Simulation summary

an O vacancy near the interface of amorphous Al2O3 on β-Ga2O3(-201), 0.8 Å into the β-Ga2O3 from interface 2, at a site bonded to 3 Ga; HISS (remark: one site in one model; includes a wider rearrangement of the stack; the same calculation in HSE06 missed its lab check); effective correlation energy U_eff at charge state +1: -0.97 eV